DFT results

| formula | symmetry | case | method | remark | result |
|---|---|---|---|---|---|
| amorphous In-Ga-Zn oxide (In:Ga:Zn = 1:3:2) | - | O atom (bonded to 2 Ga and 2 Zn; 2.93 Å from the defect) at an O vacancy holding one H (charge +1; as H on metal; the missing O was bonded to 1 In, 1 Ga and 2 Zn; nearest metals Ga at 1.7 Å, Zn at 2.1 Å, Zn at 2.3 Å, In at 2.8 Å and Ga at 3.5 Å) | HSE06 on r2SCAN geometries | such values missed their lab check; a learned potential made the glass | electric quadrupole coupling constant C_Q of the O-17 nucleus 2.98 MHz |
| bare W(110) surface | - | one impact of a neutral 25 eV Cl atom, 0° off normal, aimed 0.1 Å from the uppermost W, initial line of flight 0.10 Å from top W and 1.48 Å from W at depth 2.1 Å, T_sub = 0 K, depth w.r.t. the uppermost host atom (+ below, − above) | r2SCAN molecular dynamics | one trajectory, not a mean | projectile depth d(t = 34.3 fs) -2.36 Å; projectile depth d(t = 41.3 fs) -2.98 Å |
| substitutional N on the O site in amorphous In-Ga-O (In:Ga = 2:1) | - | O site, defect-free cell: d(O–Ga) = 1.85, 2.23 Å, d(O–In) = 2.17, 2.18 Å | r2SCAN | a learned potential made the glass; not checked against measurements, and a related check on crystals missed; a single hole may be bound too weakly; one site in one model | donor ionization energy (1+/0) 0.42 eV; trap depth E_c − E_t (0/1-) 0.54 eV; trap level E_t − E_v (1+/0) 0.93 eV; acceptor ionization energy (0/1-) 0.82 eV |
| amorphous ZrO2 film on amorphous Al2O3 | - | Zr atom (bonded to 6 O at 1.99 to 2.61 Å; 2.2 Å from the defect's centre; 0.6 Å into the amorphous ZrO2 from the interface) at an O vacancy (charge +2; 0.3 Å into the amorphous Al2O3 from the interface) in a stack | PBEsol ΔSCF on HSE06 geometries | atoms' shifts narrowly missed their lab check; one small model of the interface; includes a wider rearrangement of the stack; atoms move off their sites; the defect has rebonded away from its first site; not converged with the cell's size | Zr 3d core-level shift with respect to the mean binding energy in the interior of a-ZrO2 without the defect 0.53 eV; initial-state contribution to the Zr 3d core-level shift relative to the mean line position inside defect-free amorphous ZrO2 0.38 eV |
| gaseous Ti(C5Me5)H(OMe)2 | - | - | PBE0-D3(BJ) | - | min. d(Ti-C) (central atom–ligand) 2.336 Å; d_max(Ti-C), center to ligand 2.362 Å; r(Ti-H) between the central atom and the ligand 1.693 Å; r(Ti-O) between the central atom and the ligand 1.788 Å; IAO partial charge of the central Ti atom 1.23 e; Bader charge of the central Ti atom 2.02 e |
| reaction Ni(CH2CHCH2)(Cp)* + H* → Ni(CH2CHCH2)* + CpH* on Al/Ni-terminated NiAl(110) | - | - | harmonic transition-state theory on rev-vdW-DF2 | this method missed its lab check on barriers; the path may rise further; only an estimate, as no saddle converged | log10(k_f/s⁻¹) at 200 °C, per site at unit coverages -6.3; log10(k_f/s⁻¹) at 300 °C, per site at unit coverages -3.0; log10(k_f/s⁻¹) at 400 °C, per site at unit coverages -0.8; log10 k_b (s⁻¹ per site, unit coverages) at 300 °C -6.3 |
| α-quartz SiO2(0001) with 9.7 geminal silanols per nm² | - | recoil ejection of OH from the surface, OH with 1 O-Si bond to the surface given a translational kick straight out along the normal, its O starting 0.01 Å under the highest atom, in a 1.44 nm² cell at 0 K | r2SCAN molecular dynamics | not checked against measurements; the threshold for a recoil of one of its atoms alone could be quite different | critical recoil energy 7.83 eV; recoil threshold energy normalised by the frozen-atom removal energy 1.23 |
| a-Al2O3 (7.2 F/nm²) | - | surface Al atom (bonded to F and 3 O, and to 2 F of the adsorbate; 3.4 Å below the adsorbate-free surface's top heavy atom) beside intact adsorbed SiF4, at a coverage of 0.90/nm² | r2SCAN+rVV10 | one small patch, and a learned potential made the glass; the surface is metastable, as it has a lower form; at best metastable, as a reacted form is lower; a bond of the surface opens | bond length d(Al-F) 1.76 Å; Al-O bond length (min) 1.80 Å; largest bond length d(Al–O) 1.87 Å; min. Al-F bond length (F in adsorbate) 1.98 Å; largest Al(surface)–F(adsorbate) bond distance 2.00 Å |
| wurtzite GaN | P63mc | Fe on Ga's site next to a vacancy of N, charge +1, spin 5/2, about Cs symmetry, nucleus: Ga with 3 N at 1.93 to 1.94 Å, 3.21 Å from the atom with the most spin, mean of 2 alike | r2SCAN on HSE06 geometries | the isotropic part lacks core polarization; in a test radical the isotropic part was over 25% off the all-electron value | ⁶⁹Ga isotropic hyperfine coupling 25.4 MHz; b(⁶⁹Ga) (axial hf term, A∥ = a + 2b) 2.51 MHz |
| tetragonal LaSi2 | I4_1/amd | V_Si defect | r2SCAN | this method missed its lab check on diffusion in compounds | activation energy for migration within the ab plane 0.60 eV; basal-plane diffusion activation energy Q, E_f + E_m, stoichiometric composition at 300 °C 1.35 eV; migration energy E_m (∥ c) 0.66 eV; activation energy for diffusion along c (formation + migration), stoichiometric crystal at 300 °C 1.41 eV |
| Al-doped monoclinic ZrO2 (P21/c) with Al on 6.25% of cation sites and charge-compensating vacancies on 1.56% of O sites | - | in-plane lattice fixed to the polar phase's (001) plane at -1% biaxial strain, most stable orientation of this phase, one Zr30Al2O63 special quasirandom structure | LDA | not checked against measurements | mean static dielectric constant at fixed strain 18.8; static κ normal to the film at fixed strain, long axis out-of-plane, 2-fold axis in-plane 16.2; mean high-frequency relative permittivity 5.20; smallest principal component of the clamped static dielectric tensor 15.8; intermediate principal static κ at fixed strain 19.9; largest principal static ε_r at constant strain 20.8 |
| glassy InGaZnO4 | - | In atom (bonded to 6 O at 2.09 to 2.34 Å), quenched, defect-free, sample ID 6 | LAK on r2SCAN geometries | such values missed their lab check, which had only other elements; a learned potential made the glass | C_Q(¹¹⁵In) -180 MHz |
| decomposition of surface-bound CCHCH(O)CHCC to surface-bound CCHCH(O)CCC and hydrogen adatom on Ru(10-11) | - | - | optB88-vdW//rev-vdW-DF2 | the same calculation in rev-vdW-DF2 missed its lab check | forward barrier E_a,fwd, referenced to the adsorbed reactant 1.60 eV |
| near-interfacial H_i defect in a heterostructure of HfO2/SiO2 on Si0.75Ge0.25(001) epitaxially strained to Si | - | 0.6 Å into the amorphous SiO2 from interface 4, the lower (001) face of Si0.75Ge0.25 against SiO2, bonded to 2 Si at charge +1, bonded to 1 Si at charge -1 | HSE06 | one site in one model; shallow levels aren't counted; a lower state of another sort isn't counted; its depth differs with its charge | stable charge state at the VBM of Si0.75Ge0.25 1 e; q (E_F at Si0.75Ge0.25 CBM) -1 e |
| Rh(OAc)⁺ + OAc + 2e⁻ channel in electron ionization of gas-phase Rh(OAc)2 | - | - | PBE0-D3(BJ)//ωB97X-D3(BJ) | not checked against measurements | thermodynamic energy threshold E_thr at 0 K 11.75 eV |
| the gas-phase reaction MoOI2 → MoOI + I | - | - | a collision-limit estimate on ωB97M(2)//PBE0-D3(BJ) with Lindemann falloff | not checked against measurements | upper bound on the rate constant as log10(k/s⁻¹), 300 °C, 100 Pa N2 -15.0 |
| V_O with added H near the a-HfO2/a-InGaZn4O7 interface | - | 0.6 Å from interface 1 on the amorphous InGaZn4O7 side | r2SCAN | one site in one model; a nearby site is lower; a lower state of another sort isn't counted; includes a wider rearrangement of the stack; a lower structure may be missing; the passivant doesn't stay bonded at the defect; binding against interstitial H probably comes from the glass's unlike sites, not an attraction; its depth differs with its charge; not checked against measurements | E_B, positive when bound, relative to interstitial H 5.8 Å deep in amorphous InGaZn4O7, E_F at the centre of the amorphous InGaZn4O7 gap 1.49 eV |
| aqueous cleavage of the Si-Si bond of SiH3-SiH3 (a cluster model of silicon) by F⁻ with NH4⁺ | - | 3 additional explicit water molecules, 1 M preassociated etchant, associative pathway | PBE0-D3(BJ)/SMD//B3LYP-D4 | this method missed its lab check | product-complex free energy at 25 °C, referenced to the free reactants -18.8 kJ/mol |
| gas-phase reaction SbMe2(OSiMe3) → SbMe2 + OSiMe3 | - | - | CCSD(T)//PBE0-D3(BJ) | not checked against measurements | reaction enthalpy for bond cleavage at 298 K 369.5 kJ/mol |
| AlN(0001) slab in which three of every four top aluminum atoms carry NH2 and the fourth carries NH3 | - | reaction N-H* + Hf(OtBu)4 → N-Hf(OtBu)3* + tBuOH (Hf(OtBu)4 = tetrakis(tert-butoxo)hafnium), 1.00 nm² surface unit cell | r2SCAN+rVV10 | not checked against measurements; the polar slab has an unscreened field | energy of the adsorbed products relative to the separated reactants -0.04 eV; overall energy change of reaction from isolated reactants to isolated products 0.32 eV; reaction energy including product desorption, relative to the separated reactants, with the surface annealed -1.24 eV; ΔE_des (gaseous product) 0.35 eV |
| decomposition of surface-bound CH2CCHCCH to surface-bound CHCCHCCH and hydrogen adatom on Mo(110) | - | - | RPBE//rev-vdW-DF2 | not checked against measurements | reaction energy at infinite separation of the adsorbed species -0.67 eV |
| TiN(111) bearing a full monolayer of O on the next N sites, one third of them capped with H, vs. amorphous HfO2 at 6.7 OH/nm² | - | initial uptake of tetrakis(dimethylamido)hafnium after the inhibitor bis(dimethylamino)dimethylsilane (100 Pa; a layer with a one-molecule gap in each cell wherever it stays), p_precursor = 10 Pa | transition-state theory on r2SCAN+rVV10 (no better than guessing on published processes) | this method missed its lab check on sticking probabilities; first steps on ideal surfaces, not a film's selectivity; one patch of a glass that a learned potential made; this approach missed its lab check on selectivity; uptake on HfO2 may be too high; uptake on oxidised TiN is rough | log10 of the uptake rate on oxidised TiN over that on HfO2 at 150 °C 0.0; log10 of the uptake rate on oxidised TiN over that on HfO2 at 250 °C 0.0; log10 of the uptake rate on oxidised TiN over that on HfO2 at 350 °C 0.0 |
| isolated S⁰–Tc⁰ atom pair | - | collision: head-on, energy: CM frame, electronic state: lowest found | scalar-relativistic MP2 | not checked against measurements | closest-approach distance at 1000 eV 0.541 Å; closest-approach distance at 3000 eV 0.3698 Å |
| bare Pt(111) following oxygen adsorption, 7.5 × 10¹⁴ cm⁻² O added | - | surface unit cell of 0.80 nm² | r2SCAN+rVV10 | a rebuilt layer, which a real surface needn't reach; from a provisional projection; r2SCAN+rVV10's magnetism here may be an artefact | baseline mean ICOHP per surviving Pt–Pt back bond, prior to modification, surface Pt that goes on to bond 1 added O -1.08 eV; avg. ICOHP (Pt–Pt back bonds, intact), after modification, surface Pt bound to 1 added O -1.00 eV |
| cleavage of iodine from surface-bound SiH2I, with SiH2 and I both staying adsorbed, on tetragonal WSi2(112) terminated by silicon | - | - | r2SCAN+rVV10//rev-vdW-DF2 | the same calculation in rev-vdW-DF2 missed its lab check; no saddle, as the path falls straight to the products | proposed-path barrier height above the adsorbed initial state 0.18 eV |
| low-temperature triclinic IrTe2 | - | r²SCAN geometry, a < b < c setting | PBEsol + Boltzmann transport with a constant mean free path | not checked against measurements; without dispersion, so weakly bound layers or chains may lie too far apart | transverse ordinary magnetoresistance Δρ/ρ_0 (three-axis mean, B × mean free path = 100 T·nm) 3.5 %; transverse ordinary magnetoresistance Δρ/ρ_0 (three-axis mean, B × mean free path = 1000 T·nm) 92 %; orbital Δρ/ρ (B ∥ I, three-axis average, Bℓ = 100 T nm) 1.6 %; orbital Δρ/ρ (B ∥ I, three-axis average, Bℓ = 1000 T nm) 28 % |
| NiSi2 | Fm-3m | off-center Cl on Si's site | r2SCAN | not checked against measurements; the real crystal may never be dilute in its defects | formation energy relative to the most stable Cl site in the extreme Ni-rich limit, where a native defect has zero formation energy 0.00 eV; formation energy relative to the most stable Cl site in the extreme Si-rich limit, where a native defect has zero formation energy 0.00 eV; formation energy above that of the most favorable Cl site, for chemical potentials at the middle of their allowed range 0.00 eV |
| amorphous In-Ga-Zn oxide (In:Ga:Zn = 1:4:1) | - | O atom (bonded to 2 In and 1 Ga; 3.68 Å from the defect) at interstitial H (charge +1; as a hydroxyl; nearest metals Ga at 2.4 Å, Ga at 2.6 Å, In at 2.6 Å, Ga at 2.8 Å and Ga at 2.9 Å) | LAK on r2SCAN geometries | such values missed their lab check; a learned potential made the glass; includes a lasting rearrangement of the glass | electric quadrupole coupling constant C_Q of the O-17 nucleus 4.62 MHz |
| reaction of H2O2 with NbO(OH)2–ONbO(OH)2 (model compound for Nb2O5) in water that cleaves the Nb–O linkage but not the reagent's O–O bond | - | 3 additional explicit H₂O, etchant at 1 mol L⁻¹, path starting with binding of the new group at the metal center | LC-ωPBE-D3(BJ)/SMD//B3LYP-D4 | this method missed its lab check; no saddle was found, so a constrained structure stands in for it; includes the metal's uptake of water; the metal may hold too few waters; forms with a further bridge, which can be much lower, were left out | TS4 Gibbs energy ΔG referenced to the separate reactants at 25 °C (Nb–O bond rupture) -7.0 kJ/mol |
| Al3O3N with an amorphous structure | - | reaction Al-N + H2O → Al-OH + H-N of one molecule with one Al-N bond, local environment of one typical 1.78 Å bond: 2 O and 2 N around the attacked Al, 4 Al around the leaving N, whose remaining bonds make 94°, 110° and 116° with that bond | r2SCAN on r2SCAN+rVV10 geometries | barely checked against measurements; a learned potential made the glass; other bonds change too; probably about 0.2 eV too low, to judge by coupled cluster on molecules; the search is unsure in glasses with a metal; the attacked bond doesn't fully break; a higher saddle may lie on the way | relative TS energy ΔE_TS (w.r.t. the gas-phase reactant and guest-free glass) 1.76 eV; activation energy E_a from the lowest-energy pre-reaction state at the bond 1.15 eV |
| Ti-doped polar orthorhombic Hf0.5Zr0.5O2 (Pca2₁) with Ti on 12.5% of cation sites | - | fully relaxed Hf14Zr14Ti4O64 supercell, one special quasi-random structure | r2SCAN+rVV10 | - | mean q_B(Ti) 2.36 e; mean q_B(Hf) 2.73 e; mean q_B(Zr) 2.69 e; mean q_B(O) -1.33 e |
| Σ13 (31-40)[0001] symmetric tilt grain boundary in hcp Os | - | - | RPBE | not checked against measurements | ideal work of separation 5.12 J m⁻² |